Computed values

r2SCAN+rVV10 predicts that ScGe₂Sb₃Te₈ (Cm, no. 8) has a volume of 30.2 Å³ per atom.
r2SCAN+SOC predicts that a (110) slab of SnNb₈ (I4/mmm, no. 139) (13.9 Å thick) has a work function of 4.54 eV.